Computed values

We ran DD-r²SCAN on fluorine at an interstitial site in monoclinic zirconia (P2$_1$/c) (net spin 2 μB at charge +1 and 1 μB at charge 0, in a metastable form at charge 0) (remark: the same atoms are lower as another defect; the host also self-traps holes; such values missed their lab check) and found that its vertical photoionisation energy for hole release from charge state +1 is 2.69 eV.
We ran DD-r²SCAN on a fluorine atom occupying an oxygen lattice site in polar orthorhombic hafnium oxide (Pca2$_1$) (on the O site with 3 Hf neighbours at a mean 2.10 Å, net spin 1 μB at charge 0 and 0 μB at charge -1, in a metastable form at charge 0) (remark: one charge is never the lowest (negative U); such values missed their lab check) and found that its vertical photoionization energy for electron emission from charge state -1 is 2.43 eV and its vertical emission energy for recombination of a valence band hole with the defect in charge state -1 is 4.44 eV.